Calculations on Ag1 Cd1 Hf2 (P4mm) with DFT-PBEsol yield a bulk elastic modulus of 117 GPa.
Calculations on RuNi3GeSi3 (R3) with MACE-MPA-0 (machine-learned potential) yield a bulk elastic modulus of 180 GPa.